Computed values

At the transition-state theory with Eckart tunneling on PBE0-D3(BJ)//ωB97X-D3(BJ) level, the gas-phase protolysis Rh(Me-amd)(CO)2 + CH3OH → Rh(CH3O)(CO)2 + HMe-amd (HMe-amd: N,N'-dimethylacetamidine, Me-amd: N,N'-dimethylacetamidinate) (remark: the same calculation in ωB97M-V missed its lab check on rates; in ωB97M-V at 300 °C it's limited by the products' separation, so only an upper bound) shows a log10 k_HPL at 100 °C (k in cm³/molecule/s) of -24.8, a log10 k_HPL at 200 °C (k in cm³/molecule/s) of -21.1, a log10 k_HPL at 300 °C (k in cm³/molecule/s) of -18.6 and a log10 k_HPL at 400 °C (k in cm³/molecule/s) of -17.1.

At the HSE06-D3(BJ)//r²SCAN+rVV10 level, the reaction N-H* + Si2Cl6 → N-SiCl3* + SiHCl3 on a-Si3N4 slab terminated by NH2 (4.3 nm⁻²) and NH (4.3 nm⁻²) (lateral cell area: 1.16 nm²) (remark: not checked against measurements; its edge-sharing tetrahedra may be unusually reactive; one patch of a glass that a learned potential made; the slab has a lower form) shows a ΔE, separated reactants → adsorbed products of -1.73 eV, an overall energy change of reaction from isolated reactants to isolated products of -1.15 eV and a desorption energy of the gaseous by-product of 0.58 eV.

At the DFT-r2SCAN level, one boron atom captured by a single vacancy in aluminium (Al) (space group Fm-3m) (boron with 5 Al in its first coordination shell) (remark: rough, from a coarse k-mesh) shows a relaxation volume ΔV_rel of 2.6 Å³.

According to r²SCAN molecular dynamics, a knocked-on silicon atom in ordered Si0.5Ge0.5 (space group F-43m) (10.9 eV PKA bonded to 4 Ge, 144-atom supercell, 0 K, recoil along [0.34 0.92 -1], 49° from the direction to a bonded neighbor, impact parameter 1.0 Å relative to the Si atom 3.8 Å ahead, single trajectory) has a displacement of the primary knock-on atom from its lattice site at 415.38 fs of 4.58 Å.

According to DFT-r2SCAN, an O vacancy (charge +1; the missing O was bonded to 1 Ga and 3 Zn; nearest metals Ga at 1.6 Å, Zn at 2.3 Å, Zn at 2.4 Å, Zn at 2.5 Å and Ga at 3.5 Å) in gallium zinc oxide (amorphous, 1 Ga per 2 Zn) (remark: not checked against measurements; a learned potential made the glass; this form is never the stable one in HSE06) has a standard deviation σ of the entire In, Ga and H hyperfine pattern in ESR of 73.0 mT, an RMS field spread σ_B of the whole In, Ga and H EPR hyperfine pattern about its center of gravity (largest single-nucleus contribution excluded) of 1.4 mT and a spin-density participation ratio normalised to a cell of about 160 atoms of 0.042.

At the HSE06 on r²SCAN geometries level, an O atom (bonded to 2 Ga and 1 Zn; 2.81 Å from the defect) at an O vacancy holding one H (charge -1; as H on metal; the missing O was bonded to 1 Ga and 2 Zn; nearest metals Ga at 1.8 Å, Zn at 2.3 Å, Zn at 2.7 Å, In at 3.1 Å and Ga at 3.8 Å) in amorphous InGaZnO4 of low density (4.75 g/cm³) (remark: such values missed their lab check; a learned potential made the glass; metals trap two of the electrons, and in HSE06 such forms are almost never as stable as charge +1) shows a C_Q (e²qQ/h) of ¹⁷O of 5.56 MHz.

According to optB88-vdW//rev-vdW-DF2, SiH4* dissociation to SiH3* + H* on O/Mo(110) with 8.0 O atoms/nm² (simulation cell of 1.12 nm² in the surface plane) (remark: not checked against measurements; the layer rearranges into a higher form than its reference, and a lower one may exist; an adsorbed state may be short-lived; it may split as it lands) has a surface reaction energy ΔE, each adsorbate in its own cell of 0.24 eV.

At the PBEsol on r²SCAN+rVV10 geometries level, a free-standing Hf0.5Zr0.5O2 slab (parent phase: tetragonal P42/nmc, orientation: (110), cation layers: 6) (Miller indices referred to a 3.6 × 3.6 × 5.2 Å cell, alternating Hf and Zr planes, 1 O each replaced by 2 Cl per surface per 26 Å² cell) (remark: not checked against measurements) shows a ΔE_bulk of the parent phase relative to the m-phase (P21/c) of 106.6 meV per cation.

At the DFT-PBEsol level, aluminum and fluorine co-doped monoclinic ZrO2 (P21/c) with cation-site and anion-site dopant fractions of 6.25% and 3.12% respectively (no applied stress, one SQS realization with cell contents Zr30Al2O62F2) (remark: not checked against measurements) shows a pseudocubic lattice parameter, shortest axis of 5.118 Å, an intermediate pseudocubic lattice parameter of 5.162 Å and a longest pseudocubic axis of 5.312 Å.

At the DFT-PBEsol level, the 1/2⟨110⟩ 60° dislocation in Pd (space group Fm-3m) (Burgers vector 1/2⟨110⟩, line along ⟨110⟩, glide plane (111), dipole array with cores 24 Å apart) (remark: not checked against measurements) shows an E/L (core + elastic) of 0.641 eV/Å, a coefficient of ln(R/r_c) in the elastic energy per unit length of 0.319 eV/Å and a volume change per unit length of dislocation of 2.5 Å³/Å.

At the HISS + transition-state theory with r²SCAN prefactors level, V_O defect in amorphous In-Ga-Zn oxide, In/Ga/Zn = 2/1/3 (N = 162 atoms, sample 2) (remark: a learned potential made the glass; not checked against measurements; corrected for the glass's own relaxation) shows a log₁₀ D_eff (cm² s⁻¹) at 300 °C, accounting for trapping in charge state 0, with the Fermi level at the conduction-band minimum of -9.0.

According to rev-vdW-DF2, solid Ru(C12H13)(C5Me5) (C12H13 has SMILES CC1(C)C=CC=C2C=CC=C[C-]21) (4 formula units per primitive cell of the P21/c molecular crystal) has a mean bond length ⟨d(Ru–C)⟩ of 2.207 Å, a shortest intermolecular C···H distance of 2.68 Å, a closest approach of hydrogen atoms in different molecules of 2.29 Å and a closest approach of carbon atoms in different molecules of 3.48 Å.

At the r²SCAN+rVV10 level, wurtzite AlN alloyed with B at 4.17% of the cation sites ((0001) film, in-plane biaxial strain +2%, a single quasi-random Al46B2N48 configuration) shows a mass per unit volume of 3.204 g/cm3, an effective polar phonon wavenumber perpendicular to c of 633 cm^-1 and an effective polar phonon frequency along the c axis of 602 cm^-1.

According to HSE06-D3(BJ)//r²SCAN+rVV10, the reaction SiH4(g) → SiH3* + H* (dissociative adsorption; SiH3 goes to the N atom and H to the Ga atom) at two bonded surface atoms (bare Ga and bare N) on adsorbate-free GaN(11-20) (1.14 nm² slab cell) (remark: r2SCAN+rVV10 missed its lab check on barriers) has an activation barrier relative to the adsorbed state of 0.42 eV, a TS energy vs. separated reactants of -0.38 eV, a reverse activation energy of 1.62 eV and a maximum uphill energy along the reaction pathway, from any state to any later one of 0.42 eV.

At the ωB97M-V//ωB97X-D3(BJ) level, the gas-phase dissociative ionization e⁻ + AlMe(OMe) → Al(OMe) + CH3⁺ + 2 e⁻ (remark: not checked against measurements) shows a thermochemical onset at 0 K of 10.98 eV.

According to transition-state theory on optB88-vdW//r²SCAN+rVV10, the reaction O-H* + Ge2H6 → O-GeH2(GeH3)* + H2 on SiO2 (amorphous, dried, strained exposed Si, 1.4 free OH/nm²) (1.45 nm² surface unit cell, gas-phase pressure of 10 Pa) (remark: r2SCAN+rVV10 missed its lab check on sticking probabilities; one patch of a glass that a learned potential made; the slab has a lower form; with estimated vibrations) has a log10 of the net rate per site in s⁻¹ at 150 °C, ignoring competing reactions of -15.3, a log10 of the net rate per site in s⁻¹ at 250 °C, ignoring competing reactions of -12.5, a log10 of the net rate per site in s⁻¹ at 350 °C, ignoring competing reactions of -10.6 and a log10 of the net rate per site in s⁻¹ at 450 °C, ignoring competing reactions of -9.2.

According to HSE06 ΔSCF, an added F atom (bonded to 1 Zn at 1.96 Å and 1 Ga at 2.07 Å with an angle of 107°; 2.2 Å into the amorphous InGaZnO4 from the interface) at an O vacancy with added 2 F (charge 0; 1.5 Å into the amorphous InGaZnO4 from the interface) in a stack of atomistic model 2 of the all-amorphous SiO2-on-InGaZnO4 stack (remark: atoms' shifts narrowly missed their lab check; one small model of the interface; includes a wider rearrangement of the stack) has a XPS binding energy of F 1s from the valence-band edge of amorphous InGaZnO4, with single-line calibration to experiment of 682.18 eV.

At the DFT-PBEsol level, Sn2 cluster on Ti(0001) (no chemical reaction with the support) (remark: the same calculation in r2SCAN+rVV10 missed its lab check; the program warned about an electronic state; the slab's magnetism may be an artefact) shows an energy of the heaped or upright form less the flat-lying form of 2.72 eV.

According to r²SCAN+rVV10, a substrate-free SnO2 film (tetragonal rutile, P42/mnm) with (101) orientation and 6 layers of cations (1 O removed per 27 Å² of each surface, with 2 Cl added in place of each) (remark: not checked against measurements) has an average net cation charge from Bader analysis in cation layer 1 from the surface, mean of both surfaces of 2.42 e, an average net cation charge from Bader analysis in cation layer 2 from the surface, mean of both surfaces of 2.59 e and an average net cation charge from Bader analysis in cation layer 3 from the surface, mean of both surfaces of 2.60 e.

At the r²SCAN with semicore states level, an In atom (bonded to 6 O at 2.13 to 2.29 Å) (the lower in coupling of 2 such) in amorphous In2O3 (a-In2O3) (melt-quench model no. 4, without defects) (remark: such values missed their lab check, which had only other elements; a learned potential made the glass) shows a ¹¹⁵In nuclear quadrupole coupling constant (C_Q) of 141 MHz.

According to scalar-relativistic CCSD(T), the As–As pair (neutral atoms, isolated) (state: lowest found, energy reference: free atoms) (remark: not checked against measurements) has an E_int at R = 0.7 Å of 555.9 eV, an E_int at R = 0.8 Å of 314.3 eV, an E_int at R = 0.9 Å of 186.7 eV, an E_int at R = 1 Å of 115.6 eV, an E_int at R = 1.1 Å of 73.16 eV and an E_int at R = 1.2 Å of 46.32 eV.

At the DFT-r2SCAN level, Co substituting for Al at the Σ3 (111)[1-10] symmetric tilt grain boundary in CsCl-type RhAl (substituting on the most compressed Al site, one solute atom per 0.61 nm²) (remark: not checked against measurements) shows an energy of the segregated solute minus that of the solute on a substitutional site in bulk RhAl of 0.12 eV.

At the harmonic transition-state theory on optB88-vdW//rev-vdW-DF2 level, the reaction Ni(tmeda)Cl* → Ni(tmeda)* + Cl* on Si-terminated NiSi2(111) (tmeda: tetramethylethylenediamine) (remark: the same calculation in rev-vdW-DF2 missed its lab check on barriers; the barrier may be far too high, as the path may not begin at the reactant's lowest pose) shows a log10 of the forward rate constant in s⁻¹ at 200 °C of 9.2, a log10 of the forward rate constant in s⁻¹ at 300 °C of 10.1, a log10 of the forward rate constant in s⁻¹ at 400 °C of 10.7 and a log10 of the reverse rate coefficient in s⁻¹ per surface site at 300 °C, for unit coverages of the reacting species of 6.3.

According to HSE06-D3(BJ)//r²SCAN+rVV10, the reaction Ru(tmm)(CO)3 → C7H5O3Ru* + H* (by C-H scission; Ru(tmm)(CO)3 = tricarbonyl(trimethylenemethane)ruthenium) at a full inhibitor layer of acetic acid (bound by AcOH + OH* → C2H3O2* + H2O; 5.7 per nm²) on wurtzite CoO(0001) with 5.7 bridging OH per nm² (a model of cobalt's native oxide) (1.40 nm² cell) (remark: not checked against measurements; from a constrained structure, not a true saddle) has an apparent activation energy relative to the separated reactants of 3.16 eV, an activation energy from the adsorbed state of 3.58 eV and a ΔE_TS, inhibited minus uninhibited surface, each at its best site of 2.89 eV.